Simulation summary

PET-OMat-S (machine-learned potential) run on (11-20) MoBaF6 surface [R-3m, no. 166], thickness t = 7.5 Å finished: surface energy = 0.15 J/m²
LDA run on Y3AlSe2, (001) film, about 13 Å thick (on the ordered crystal's own axes) finished: work function = 3.15 eV
PBEsol run on BiPd2Ca2 [C2/c, no. 15] finished: density of states within about 0.2 eV of the Fermi level = 0.459 states/eV per atom, shear modulus (Hill average) = 23.29 GPa, Young's modulus (Hill average) = 62.36 GPa, Poisson's ratio (Hill average) = 0.339, longitudinal speed of sound in a polycrystal = 3.614 km/s, transverse speed of sound in a polycrystal = 1.784 km/s
r2SCAN run on (100) Au4BaAs2 surface [C2/m, no. 12], thickness t = 4.0 Å finished: work function = 3.88 eV
r²SCAN+D3(BJ) run on InCu2Se2S [Cc, no. 9], neutral S-on-Se antisite (next to 2 Cu and 2 In), simulation box of 36 atoms finished: density of states within about 0.4 eV of the Fermi level = 0.471 states/eV per atom
HSE06 run on ordered Sn0.0625Si0.4375Ge0.5 [P-42m, no. 111], neutral Si monovacancy (site 4 of 4), 32-atom supercell, referenced to the pure elements (remark: doubtful: it includes the strain energy of another functional's geometry) finished: formation energy = 3.13 eV
SevenNet-l3i5 (machine-learned potential) run on BiPt9Hf2 [P4/mmm, no. 123], neutral Hf monovacancy, 24-atom supercell, referenced to the pure elements finished: formation energy = 5.21 eV
PBEsol run on Cu2Al3 [P-3m1], Sc substituting for Cu, 1 in 18 finished: density of states within about 0.4 eV of the Fermi level = 0.332 states/eV per atom
r2SCAN run on Cu2K4AsSb [Amm2, no. 38] finished: shear modulus (Hill average) = 9.93 GPa, Young's modulus (Hill average) = 25.86 GPa, Poisson's ratio (Hill average) = 0.302, longitudinal speed of sound in a polycrystal = 3.255 km/s, transverse speed of sound in a polycrystal = 1.732 km/s, elastic Debye temperature = 185.2 K
BLYP run on WB2 [R-3m], (11-20) surface, 9.0 Å film finished: work function = 4.65 eV
PBEsol run on (10-10) hexagonal SnTi3 surface, thickness t = 15.2 Å finished: surface energy = 1.74 J/m²
rev-vdW-DF2 run on LaZrNi2Ge2 [P-3m1], (11-20) surface, 4.2 Å film finished: density of states within about 0.2 eV of the Fermi level = 1.017 states/eV per atom